DFT results

Within r²SCAN+rVV10, averaged at 300 K, SnGaO3Cl (space group R-3) is found to have a mean hole mass of 17.66 mₑ.
MgSnO3 (space group R3c) was studied in r²SCAN+rVV10, averaged at 300 K, where its mean hole mass equals 2.96 mₑ.
cristobalite-type BAsO4 was studied in r²SCAN+rVV10, averaged at 300 K, where its mean hole mass equals 3.04 mₑ.
Ag2MgF4 (space group I4/mmm) was studied in r²SCAN, averaged at 300 K, where its mean hole mass equals 7.31 mₑ.
Within r²SCAN+rVV10, averaged at 300 K, ZrInF7 (space group P21) is found to have a mean hole mass of 41.31 mₑ.